First-principles data

We ran PBEsol's bands and phonons, by Fröhlich's formula on MgBe2As2 in P-3m1 and found that its larger of the electron and hole Fröhlich coupling constants is 0.5.